orthorhombic WCs2OBr3Cl2 in Fmm2, #42 | r2SCAN | mixing enthalpy with respect to I4mm Cs2WOBr5 and I4mm Cs2WOCl5: 3.605 meV per atom
tetragonal Al4Ni2PtRu in P4mm, #99, (110) slab, 6.4 Å film | r2SCAN+rVV10 | calculated bandgap: 0.0 eV
MgCd2Zn3Se6 in P3m1 | PBEsol0 | calculated width of the largest electronic gap close to EF: 2.546 eV | calculated energy separation between the highest filled and lowest empty states: 2.546 eV
orthorhombic SiGe in Pmm2, #25 | HSE06 | calculated width of the largest electronic gap close to EF: 1.052 eV | calculated energy separation between the highest filled and lowest empty states: 1.052 eV [measured: Si0.5Ge0.5 (alloy, amorphous): optical gap 1.43 eV (film, hydrogenated a-Si,Ge:H, about 50 at.% Ge, magnetron sputtered, Tauc plot)]